germanium solute at the Σ9 (221)[1-10] coincidence-site-lattice symmetric tilt boundary in bcc molybdenum, solute swapped for a Mo atom 0.8 Å from the plane of the boundary, one per 0.89 nm² of boundary area by r2SCAN (remark: this method missed its lab check) -> solute segregation energy, referenced to a substitutional site in bulk Mo (negative values favour segregation) -0.86 eV